{"compound": "Be-substituted 3C-SiC (F-43m, 1.56% of the Si sublattice, dopant concentration 7.6×10²⁰ cm⁻³)", "system": "periodic doping, neutral charge state, lattice vectors held at pristine r2SCAN values, 3m symmetry at the dopant, SOC off", "method": "LAK on r2SCAN geometries", "remark": "not checked against measurements; another form is close in energy, and other methods may prefer it", "εv − εF [eV]": 0.048, "E_CBM − EF [eV]": 2.165}
{"compound": "the reaction IrCp(CO)2* → Ir(cyclo[CCHCHCHCH])(CO)2* + H* on Ir(211) precovered with 5.5 H per nm²", "system": "1.82 nm² cell", "method": "RPBE//rev-vdW-DF2", "remark": "an adsorbate's ring lies on the surface, and has nearly left its metal", "ETS − EIS, with the adsorbed reactant as initial state [eV]": 0.64}
{"compound": "partially Cl-substituted Ge(111):H (one H per top Ge atom, 4.8 H nm⁻² exchanged for Cl)", "system": "surface area of 1.25 nm² per cell", "method": "r2SCAN+rVV10", "mean Bader charge before modification of surface Ge bonded to 1 Cl of the added atoms [e]": 0.31, "mean Bader charge of surface Ge bonded to 1 added Cl, after modification [e]": 0.49, "initial mean bond distance to back-bonded Ge neighbors, intact bonds, for surface Ge that takes up 1 added Cl [Å]": 2.438, "post-modification average Ge–Ge back-bond distance (unbroken bonds) at surface Ge sites with 1 added Cl [Å]": 2.438}
{"compound": "α-Al2O3 (0001) (hydroxylated, bridging OH: 15.3 nm⁻²)", "system": "Al atom (bonded to 3 H and N, and to O of the surface) of intact adsorbed AlH3(NMe3), surface concentration Γ = 0.73 nm⁻²", "method": "HSE06 ΔSCF on r2SCAN+rVV10 geometries", "remark": "its lab check passed, but had no case like this; its calibration, in a metal, may not carry over", "Al 2p3/2 binding energy (referenced to the vacuum level of the adsorbate-free surface, calibrated to one measured line) [eV]": 77.34}
{"compound": "amorphous In-Ga-Zn-O (In:Ga:Zn = 4:2:3)", "system": "hydroxyl's H at interstitial H (charge -1; with two electrons trapped on metals)", "method": "LAK on r2SCAN geometries", "remark": "such values missed their lab check, which had only other elements; a learned potential made the glass; most sites may ionize in a larger cell; some sites include a lasting rearrangement of the glass; most sites are probably less stable than at charge +1", "avg. absolute ²H QCC (C_Q, 6 sites, attached O bonded to 2 In + 1 Zn) [MHz]": 0.241}
{"compound": "gas-phase reaction Zn(C2H5)(NH2) + NH3 → Zn(NH2)2 + C2H6", "method": "ωB97X-D3(BJ)", "distance between the newly bonded Zn and N atoms in the first product [Å]": 1.81, "Mayer bond order between the newly bonded Zn and N atoms in the first product": 1.06, "Hirshfeld charge of Zn in the first product [e]": 0.53, "d(H–C) of the new bond in the second product [Å]": 1.10, "second-product Mayer bond order for the newly created H–C bond": 0.98}
{"compound": "Mo(CH2CHCHCH2)2···NH3 precursor complex on the gas-phase oxidative-addition pathway to MoH(CH2CHCHCH2)2(NH2)", "system": "multiplicity = 3", "method": "ωB97X-D3(BJ)", "ΔS(298 K, 1 bar) relative to separated reactants [J/(mol K)]": -137.2, "net Hirshfeld charge on the first reactant moiety [e]": -0.24, "net unpaired spin population on the atoms from the first reactant": 1.95}
{"compound": "gas-phase ligand-exchange TS for HfF4 + SnCl4 → HfClF3 + SnCl3F", "system": "S = 0 pathway, step 1 of 2", "method": "ωB97X-D3(BJ)", "length of the Hf–F bond that is cleaved in the reaction [Å]": 2.14, "Hf-F MBO (bond broken on reaction)": 0.40, "length of the Sn–Cl bond that is cleaved in the reaction [Å]": 2.57, "Sn-Cl MBO (bond broken on reaction)": 0.56, "d(Hf–Cl) for the bond formed by the reaction [Å]": 2.53, "Mayer bond order of the Hf–Cl bond formed in the reaction": 0.58}
{"compound": "gas-phase dissociative electron attachment e⁻ + PtCl2(cod) → PtCl(cod) + Cl⁻", "system": "cod: 1,5-cyclooctadiene", "method": "r2SCAN-D4//ωB97X-D3(BJ)", "remark": "not checked against measurements", "thermochemical onset at 0 K [eV]": 0.16}
{"compound": "a regular Ge-Ge bond near the interface of nitrided GeO2 on Ge(001)", "system": "0.1 Å into the amorphous GeO2 from interface 2, at a site bonded to 3 Ge + 1 O", "method": "hybrid DFT (HSE06)", "remark": "one site in one model", "net spin polarization N↑ − N↓ in charge state -1 [Bohr magnetons]": 1, "shortest distance across the site, Ge-Ge (charge state -1) [Å]": 2.49, "maximum Hirshfeld spin moment on a single atom (Ge), charge state -1 [Bohr magnetons]": 0.32}
{"compound": "elementary step Ru(CO)4* ⟶ Ru(CO)3* + CO* on RuAl(100) (Al termination) precovered with 5.6 CH3/nm²", "system": "in-plane cell area 1.07 nm²", "method": "RPBE//rev-vdW-DF2", "remark": "the layer rearranges into a higher form than its reference, and a lower one may exist; the reactant is unbound in this method, so this means little", "ETS − EIS, with the adsorbed reactant as initial state [eV]": 0.09}
{"compound": "second intermediate in the aqueous cleavage of the Si-Si bond of SiF3-SiH2CH3 (a cluster model of carbon-doped silicon) by OH⁻", "system": "3 further explicit waters, etchant at 1 mol/L, associative path; at this point: with the bond broken and a new group on the center", "method": "ωB97M-V/SMD//B3LYP-D4", "q_IAO(central Si) [e]": 2.11, "intrinsic atomic orbital (IAO) charge of the departing silicon [e]": -0.01, "Wiberg bond order (WBO) of the new silicon–oxygen bond": 0.90}
{"compound": "a single Co adatom on Mo(110) with Pt in a quarter of its top layer", "method": "transition-state theory on r2SCAN+rVV10", "remark": "not checked against measurements; functionals disagree on its spin; the added element's arrangement is assumed", "single-path hopping rate in the most favorable direction at 25 °C [s⁻¹]": 59, "single-path hopping rate in the most favorable direction at 100 °C [s⁻¹]": 9600, "single-path hopping rate in the most favorable direction at 250 °C [s⁻¹]": 3.2e+06, "single-path hopping rate in the most favorable direction at 400 °C [s⁻¹]": 7.9e+07}
{"compound": "single S adatom on uncoated GaN(10-10)", "method": "r2SCAN+rVV10", "remark": "this method missed its lab check on barriers; the search for paths was incomplete; the program warned about an electronic state; assumes that the spin changes freely along the path", "Ed (hopping, second easiest direction) [eV]": 1.388}
{"compound": "S ingress at the Si-terminated (10-12) face of TaSi2", "system": "1.0 × 10¹⁴ S atoms/cm², from the preferred adsorption site to the preferred site up to 2.15 Å below the surface", "method": "rev-vdW-DF2", "remark": "not checked against measurements; a lower route may have been missed", "energy barrier for the entire pathway, neglecting zero-point vibrational energy [eV]": 5.87, "ΔZPE‡ [eV]": -0.01, "pre-exponential factor at 300 °C [s⁻¹]": 4e+12}
{"compound": "bare amorphous HfO2", "system": "surface O atom (bonded to H and 2 Hf; 0.5 Å below the adsorbate-free surface's top heavy atom) beside reacted EtSH (split into C2H5S (on Hf) and H (on O)), coverage 0.84 per nm²", "method": "r2SCAN+rVV10", "remark": "one small patch, and a learned potential made the glass; other products may be lower", "d_O-H [Å]": 0.97, "shortest O–Hf bond length [Å]": 2.16, "largest bond length d(O–Hf) [Å]": 2.18}
{"compound": "SiH3CH3(ads) → SiH2CH3(ads) + H(ads) over EtCp-precovered (1.9 per nm²) Ni/Si-terminated NiSi(111)", "system": "in-plane cell area 1.54 nm²", "method": "rev-vdW-DF2", "remark": "this method missed its lab check on clean surfaces' barriers; any barrier to entering the layer is left out; no saddle was found on the path", "barrier along the proposed path, relative to the gas-phase reactant [eV]": -0.33}
{"compound": "amorphous In-Ga-Zn-O (In:Ga:Zn = 2:3:1)", "system": "O atom (bonded to 3 In and 1 Zn; 2.91 Å from the defect) at an O vacancy holding two H (charge +2; as one H on metal and a hydroxyl; the missing O was bonded to 1 In and 2 Ga; nearest metals Ga at 1.9 Å, In at 2.1 Å, Ga at 2.5 Å, In at 3.1 Å and Ga at 3.5 Å)", "method": "LAK on r2SCAN geometries", "remark": "such values missed their lab check; a learned potential made the glass", "¹⁷O quadrupole coupling constant (C_Q) [MHz]": -2.09}
{"compound": "amorphous SiO2 with 4.1 OH per nm²", "system": "band of the bend of OH bonded to Si (mixed with the motion of the slab's own bonds; Si-O stretch of OH bonded to Si; the 2nd highest in wavenumber of 3 such; one mode per cell) at the reacting site before the step O-H* + Hf(NEtMe)4 → O-Hf(NEtMe)3* + HNEtMe, 1.5 nm² cell", "method": "r2SCAN+rVV10", "remark": "one small patch, and a learned potential made the glass; less sure, as it couples to atoms that were held", "contrib. of named motion to band [%]": 59}
{"compound": "Ni_ad on free-standing ML GaTe", "method": "hybrid DFT (HSE06)", "remark": "the same atoms are lower as another defect; a hybrid suits the metal reservoir poorly; not checked against measurements", "E_form (neutral, fcc Ni reference) [eV]": 1.51}
{"compound": "gaseous InF2Cl", "system": "name: chlorodifluoroindium", "method": "G0W0@ωB97X-D3(BJ)//ωB97X-D3(BJ)", "binding energy of occupied level 1, counted from the highest, with levels of like energy grouped [eV]": 12.6}
{"compound": "RuCl(CO)3* → RuCl(CO)2* + CO* on Ru(0001)", "method": "harmonic transition-state theory on r2SCAN+rVV10//rev-vdW-DF2", "remark": "the same calculation in rev-vdW-DF2 missed its lab check on barriers; a ligand is bound by another atom than usual; an earlier saddle may be higher", "log₁₀ of the forward rate constant kf (s⁻¹) at 200 °C": 7.2, "log₁₀ of the forward rate constant kf (s⁻¹) at 300 °C": 8.5, "log₁₀ of the forward rate constant kf (s⁻¹) at 400 °C": 9.3}
{"compound": "bare β-Si3N4 (0001) surface", "system": "surface Si atom (bonded to 3 N, and to C of the adsorbate; 0.2 Å below the adsorbate-free surface's top heavy atom; one of 3 alike) beside reacted SiMe4 (split into C4H9Si (on Si) and 3 × H (on N)), surface concentration Γ = 0.67 nm⁻²", "method": "HSE06 ΔSCF on r2SCAN+rVV10 geometries", "remark": "its lab check passed, but had no case like this; the surface is metastable, as it has a lower form; other products may be lower", "Si 2p3/2 binding energy (referenced to the vacuum level of the adsorbate-free surface, calibrated to one measured line) [eV]": 107.08, "binding energy offset of the silicon 2p3/2 photoemission peak from the substrate's own peak [eV]": 0.27}
{"compound": "amorphous Ga-Zn oxide (Ga:Zn = 1:1)", "system": "O atom (bonded to 1 Ga and 3 Zn; 2.73 Å from the defect) at interstitial H (charge -1; as H on metal; nearest metals Zn at 1.7 Å, Zn at 1.7 Å, Ga at 3.1 Å, Ga at 3.2 Å and Ga at 3.4 Å)", "method": "LAK on r2SCAN geometries", "remark": "such values missed their lab check; a learned potential made the glass; usually not the lowest form at this charge; the sign means little, as η is near 1", "¹⁷O quadrupole coupling constant (C_Q) [MHz]": -1.92}